Calculated properties

- titanium platinum germanide Ti6PtGe2 (space group P-62m), (10-10) surface plane, 18.6 Å thick layer: r²SCAN mean distance to the nearest neighbour 2.616 Å, distance between the film's outermost nuclei 17.15 Å, shortest distance between two atoms 2.498 Å
- (010)-oriented Pt1 Se1 Te1 surface (space group P21/m), 7.8 Å thick layer: PBEsol work function 5.07 eV
- Sc4TaP3N2 (space group Imm2): MACE-MPA-0 (machine-learned potential) highest zone-centre vibration of the computed cell 400.1 cm⁻¹
- hafnium nickel arsenide HfNi7As2 (space group I4/mmm): r²SCAN volume 13.0 Å³ per atom